Calculations on K on Sn's site in rutile SnO2 (P42/mnm) (in the growth that favours it most) with r2SCAN with HSE06 band edges (remark: further charges may be stable) yield a formation energy (EF = Eg/2) of 8.47 eV.
With r2SCAN with HSE06 band edges, we obtain for Hf-site Al in Ba₂HfO₄ (I4/mmm) (at the defect's most favorable μ limit) (remark: further charges may be stable) a formation energy (EF = Eg/2) of 0.03 eV.
Calculations on Hf-site Nb in Ag₃HfF₇ (Cm) (at the defect's most favorable μ limit) with r2SCAN with HSE06 band edges (remark: further charges may be stable) yield a formation energy (EF = Eg/2) of 0.12 eV.
With r2SCAN with HSE06 band edges, we obtain for Sr-site Mn in Sr₂O(CN₂) (R-3m) (at the defect's most favorable μ limit) a formation energy (EF = Eg/2) of 1.45 eV.
With r2SCAN with HSE06 band edges, we obtain for Lu-site Hf in Fr₃Lu(PO₄)₂ (P-3m1) (at the defect's most favorable μ limit) (remark: further charges may be stable) a formation energy (EF = Eg/2) of -0.36 eV.
With r2SCAN with HSE06 band edges, we obtain for O-site Cl in Ruddlesden-Popper Ca₃Ti₂O₇ (8b lattice site, (x, y, z) = (0.2, 0.19, 0.52), growth limit where this defect forms most easily) (remark: further charges may be stable) a formation energy (EF = Eg/2) of -0.82 eV.
Calculations on the Cd self-interstitial in MgCdO₂ (Cm) (at the defect's most favorable μ limit) with r2SCAN with HSE06 band edges (remark: further charges may be stable) yield a formation energy (EF = Eg/2) of 0.44 eV.
Calculations on Mo-site Nb in K₅Na₃Mo₄O₁₆ (P1) (under growth conditions most conducive to the defect, on the 1a site at (0.01, 1.01, 0.72)) with r2SCAN with HSE06 band edges (remark: further charges may be stable) yield a formation energy (EF = Eg/2) of 1.28 eV.
Calculations on a Cu-on-Mg antisite in CuMgVO₄ (Cmcm) (at the defect's most favorable μ limit) with r2SCAN with HSE06 band edges yield a formation energy (EF = Eg/2) of 0.12 eV.
Calculations on Al on Sn's site in K4SnO4 (P-1) (in the growth that favours it most) with r2SCAN with HSE06 band edges yield a formation energy (EF = Eg/2) of 0.33 eV.
Calculations on O-site Cl in BaTi₂O₅ (Pnma) (Wyckoff 4c, x = 0.1, y = 0.25, z = 0.92, in the chemical potential limit that most favors the defect) with r2SCAN with HSE06 band edges (remark: further charges may be stable) yield a formation energy (EF = Eg/2) of -0.21 eV.
With r2SCAN with HSE06 band edges, we obtain for In-site Pm in In₄Sn₃O₁₂ (P1) (under growth conditions most conducive to the defect, on the 1a site at (0, 0, 0)) (remark: further charges may be stable) a formation energy (EF = Eg/2) of 0.86 eV.